Computed values

At the LAK on r2SCAN geometries level, SiGe:In (F-43m, N_In = 7.3×10²⁰ cm⁻³, 3.12% of Ge sites) (periodically doped ordered alloy, neutral impurities, r2SCAN cell parameters from before doping, excluding SOC) (remark: the same calculation in HSE06 missed its lab check) shows a theoretical bandgap shift upon doping, measured between the host-like band edges of -0.115 eV.
According to LAK on r2SCAN geometries, SiGe:Al (F-43m, N_Al = 8.7×10²⁰ cm⁻³, 3.7% of Si sites) (periodically doped ordered alloy, neutral impurities, r2SCAN cell parameters from before doping, excluding SOC) (remark: the same calculation in HSE06 missed its lab check) has a theoretical bandgap shift upon doping, measured between the host-like band edges of -0.077 eV.
At the HSE06 on r2SCAN geometries level, ZnO:In (P63mc, [In] = 1.2×10²¹ cm⁻³, 2.78% of Zn sites) (neutral dopants in a periodic supercell, undoped r2SCAN lattice parameters, without SOC) (remark: this method missed its lab check) shows a theoretical bandgap shift upon doping, measured between the host-like band edges of -0.242 eV.
According to LAK on r2SCAN geometries, the F-43m phase of InAs with Be-for-In substitution at 6.25% of the In positions (doping level 1.1×10²¹ cm⁻³) (periodically repeated neutral impurity, at the pure host's r2SCAN+rVV10 lattice constants, SOC not included) (remark: the same calculation in HSE06 missed its lab check) has a theoretical bandgap shift upon doping, measured between the host-like band edges of 0.030 eV.
At the LAK on r2SCAN geometries level, Sn-doped 4H-SiC (P6₃mc, 1.3×10²¹ cm⁻³, 2.78% of Si sites substituted) (neutral dopants periodically arranged on hexagonal sites (4 C neighbors, symmetry 3m), undoped lattice constants from r2SCAN, SOC omitted) (remark: the same calculation in HSE06 missed its lab check; another form is close in energy, and other methods may prefer it) shows a theoretical bandgap shift upon doping, measured between the host-like band edges of -0.030 eV.
At the r2SCAN meta-GGA level, Fd-3m Si_(1−x)Sb_x with x = 0.781% (3.9×10²⁰ substitutional Sb atoms per cm³) (neutral dopants in a periodic supercell, undoped r2SCAN lattice parameters, without SOC) (remark: the same calculation in HSE06 missed its lab check) shows a theoretical bandgap shift upon doping, measured between the host-like band edges of -0.013 eV.
At the TASK on r2SCAN geometries level, Si3Ge:N (P-4m2, 12.5% of Ge sites, [N] = 1.5×10²¹ cm⁻³) (ordered alloy, periodic array of neutral dopants, at the undoped r2SCAN lattice, site symmetry m, no spin-orbit coupling) (remark: not checked against measurements; another form is close in energy, and other methods may prefer it; other states lie between the host-like edges) shows a theoretical bandgap shift upon doping, measured between the host-like band edges of 0.034 eV.
According to LAK on r2SCAN geometries, SnO2 (P42/mnm) with Nb on 4.17% of the Sn sites (1.1×10²¹ cm⁻³) (periodic array of neutral dopants, at the undoped r2SCAN lattice, no spin-orbit coupling) (remark: the same calculation in HSE06 missed its lab check; dopant states pin the Fermi level, so the carrier count is an estimate) has a theoretical bandgap shift upon doping, measured between the host-like band edges of 0.150 eV.
According to LAK on r2SCAN geometries, InGaZnO4 (R3m) with Be on 11.1% of the Zn sites (1.4×10²¹ cm⁻³) (crystal with Ga and Zn in separate layers, periodic array of neutral dopants, at the undoped r2SCAN lattice, no spin-orbit coupling) (remark: the same calculation in HSE06 missed its lab check) has a theoretical bandgap shift upon doping, measured between the host-like band edges of 0.083 eV.
At the HSE06 on r2SCAN geometries level, SiGe:Bi (F-43m, N_Bi = 8.7×10²⁰ cm⁻³, 3.7% of Ge sites) (periodically doped ordered alloy, neutral impurities, r2SCAN cell parameters from before doping, excluding SOC) (remark: this method missed its lab check) shows a theoretical bandgap shift upon doping, measured between the host-like band edges of -0.084 eV.
According to LAK on r2SCAN geometries, Si3Ge (P-4m2) with Al on 12.5% of the Ge sites (1.5×10²¹ cm⁻³) (ordered alloy, periodic array of neutral dopants, at the undoped r2SCAN lattice, no spin-orbit coupling) (remark: the same calculation in HSE06 missed its lab check) has a theoretical bandgap shift upon doping, measured between the host-like band edges of -0.055 eV.
At the HSE06 on r2SCAN geometries level, Ge (Fd-3m) with Al on 3.12% of the Ge sites (1.4×10²¹ cm⁻³) (periodic array of neutral dopants, at the undoped r2SCAN lattice, no spin-orbit coupling, conduction band edge taken at L) (remark: this method missed its lab check; the band edge that is followed isn't the host's outermost in this method) shows a theoretical bandgap shift upon doping, measured between the host-like band edges of -0.018 eV.
According to LAK on r2SCAN geometries, Fd-3m Ge_(1−x)P_x with x = 0.463% (2.0×10²⁰ substitutional P atoms per cm³) (periodic dopants in charge state q = 0, undoped lattice parameters from r2SCAN, w/o SOC, CB edge taken as E_c(L)) (remark: the same calculation in HSE06 missed its lab check) has a theoretical bandgap shift upon doping, measured between the host-like band edges of -0.019 eV.
According to r2SCAN meta-GGA, As-doped 4H-SiC (P6₃mc, 3.0×10²¹ cm⁻³, 6.25% of Si sites substituted) (periodically repeated neutral dopants, k site coordinated by 4 C, r2SCAN lattice constants of the pristine host, site symmetry 3m, no SOC) (remark: the same calculation in HSE06 missed its lab check; another form is close in energy, and other methods may prefer it) has a theoretical bandgap shift upon doping, measured between the host-like band edges of -0.059 eV.
At the TASK on r2SCAN geometries level, 4H-SiC (P63mc) with Sb on 2.08% of the C sites (1.0×10²¹ cm⁻³) (periodic array of neutral dopants, site beside 4 Si (hexagonal), at the undoped r2SCAN lattice, site symmetry 3m, no spin-orbit coupling) (remark: the same calculation in HSE06 missed its lab check; another form is close in energy, and other methods may prefer it) shows a theoretical bandgap shift upon doping, measured between the host-like band edges of -0.421 eV.
At the r2SCAN meta-GGA level, In-doped 4H-SiC (P6₃mc, 1.0×10²¹ cm⁻³, 2.08% of Si sites substituted) (neutral dopants periodically arranged on hexagonal sites (4 C neighbors, symmetry 3m), undoped lattice constants from r2SCAN, SOC omitted) (remark: the same calculation in HSE06 missed its lab check; another form is close in energy, and other methods may prefer it) shows a theoretical bandgap shift upon doping, measured between the host-like band edges of -0.037 eV.
At the TASK on r2SCAN geometries level, the F-43m phase of InAs with Se-for-As substitution at 6.25% of the As positions (doping level 1.1×10²¹ cm⁻³) (periodically repeated neutral impurity, at the pure host's r2SCAN+rVV10 lattice constants, SOC not included) (remark: the same calculation in HSE06 missed its lab check) shows a theoretical bandgap shift upon doping, measured between the host-like band edges of -0.024 eV.
At the LAK on r2SCAN geometries level, 3C-SiC (space group F-43m) with 0.926% of the C atoms replaced by P (4.5×10²⁰ cm⁻³) (neutral dopants in a periodic supercell, undoped r2SCAN lattice parameters, without SOC) (remark: the same calculation in HSE06 missed its lab check) shows a theoretical bandgap shift upon doping, measured between the host-like band edges of -0.049 eV.
At the LAK on r2SCAN geometries level, SiC (polytype 3C, space group F-43m, dopant Sn, Si-site dopant occupancy 3.12%, concentration 1.5×10²¹ cm⁻³) (neutral dopants in a periodic supercell, undoped r2SCAN lattice parameters, without SOC) (remark: the same calculation in HSE06 missed its lab check) shows a theoretical bandgap shift upon doping, measured between the host-like band edges of -0.025 eV.
According to TASK on r2SCAN geometries, GaN (P63mc) with Mg on 6.25% of the Ga sites (2.7×10²¹ cm⁻³) (periodic array of neutral dopants, at the undoped r2SCAN lattice, no spin-orbit coupling) (remark: the same calculation in HSE06 missed its lab check) has a theoretical bandgap shift upon doping, measured between the host-like band edges of 0.094 eV.
At the r2SCAN meta-GGA level, Fd-3m Si_(1−x)Al_x with x = 0.781% (3.9×10²⁰ substitutional Al atoms per cm³) (neutral dopants in a periodic supercell, undoped r2SCAN lattice parameters, without SOC) (remark: the same calculation in HSE06 missed its lab check) shows a theoretical bandgap shift upon doping, measured between the host-like band edges of -0.054 eV.
At the TASK on r2SCAN geometries level, InAs:Ge (F-43m, N_Ge = 2.8×10²⁰ cm⁻³, 1.56% of In sites) (periodically repeated neutral impurity, at the pure host's r2SCAN+rVV10 lattice constants, SOC not included) (remark: the same calculation in HSE06 missed its lab check) shows a theoretical bandgap shift upon doping, measured between the host-like band edges of -0.106 eV.
According to TASK on r2SCAN geometries, Fd-3m Ge_(1−x)In_x with x = 1.56% (6.8×10²⁰ substitutional In atoms per cm³) (periodic dopants in charge state q = 0, undoped lattice parameters from r2SCAN, w/o SOC, CB edge taken as E_c(L)) (remark: the same calculation in HSE06 missed its lab check; the band edge that is followed isn't the host's outermost in this method) has a theoretical bandgap shift upon doping, measured between the host-like band edges of -0.077 eV.
According to LAK on r2SCAN geometries, SiGe:Bi (F-43m, N_Bi = 8.7×10²⁰ cm⁻³, 3.7% of Si sites) (periodically doped ordered alloy, neutral impurities, r2SCAN cell parameters from before doping, excluding SOC) (remark: the same calculation in HSE06 missed its lab check) has a theoretical bandgap shift upon doping, measured between the host-like band edges of -0.072 eV.
According to TASK on r2SCAN geometries, SnO2:Mo (P42/mnm, 6.25% of the Sn sublattice, [Mo] = 1.7×10²¹ cm⁻³) (neutral dopants in a periodic supercell, undoped r2SCAN lattice parameters, without SOC) (remark: the same calculation in HSE06 missed its lab check; other states lie between the host-like edges) has a theoretical bandgap shift upon doping, measured between the host-like band edges of 0.217 eV.
According to TASK on r2SCAN geometries, SiC (polytype 3C, space group F-43m, dopant Te, Si-site dopant occupancy 3.7%, concentration 1.8×10²¹ cm⁻³) (periodically repeated neutral impurity with -43m point symmetry, at the pure host's r2SCAN lattice constants, SOC not included) (remark: the same calculation in HSE06 missed its lab check; another form is close in energy, and other methods may prefer it) has a theoretical bandgap shift upon doping, measured between the host-like band edges of -0.204 eV.
According to r2SCAN meta-GGA, InAs (F-43m) with C on 6.25% of the As sites (1.1×10²¹ cm⁻³) (periodic array of neutral dopants, at the undoped r2SCAN+rVV10 lattice, no spin-orbit coupling) (remark: the same calculation in HSE06 missed its lab check; the doped cell's gap is inverted) has a theoretical bandgap shift upon doping, measured between the host-like band edges of -0.152 eV.
According to LAK on r2SCAN geometries, the β polymorph of Ga2O3 (C2/m) with 9.5×10²⁰ indium atoms per cm³ in place of 2.5% of its gallium atoms (uncharged dopants in a regular array, each next to 6 oxygen atoms, r2SCAN lattice as before doping, SOC ignored) (remark: the same calculation in HSE06 missed its lab check) has a theoretical bandgap shift upon doping, measured between the host-like band edges of 0.020 eV.
At the HSE06 on r2SCAN geometries level, ZnO:F (P63mc, [F] = 1.2×10²¹ cm⁻³, 2.78% of O sites) (neutral dopants in a periodic supercell, undoped r2SCAN lattice parameters, without SOC) (remark: this method missed its lab check) shows a theoretical bandgap shift upon doping, measured between the host-like band edges of -0.166 eV.
At the r2SCAN meta-GGA level, 3C-SiC (space group F-43m) with 1.56% of the Si atoms replaced by Al (7.6×10²⁰ cm⁻³) (neutral dopants in a periodic supercell, undoped r2SCAN lattice parameters, without SOC) (remark: the same calculation in HSE06 missed its lab check) shows a theoretical bandgap shift upon doping, measured between the host-like band edges of -0.030 eV.